First-principles data

carbon dangling bond back-bonded to three silicon atoms near the interface of SiO₂ on the polar basal faces of 4H-SiC (model #2), at a depth of 1.0 Å in 4H-SiC, measured from interface 2 between its C face (0001̄) and SiO₂ by r²SCAN (remark: one site in one model; the same calculation in HSE06 failed its lab check) => defect level (0/-1) above E_V of 4H-SiC 1.21 eV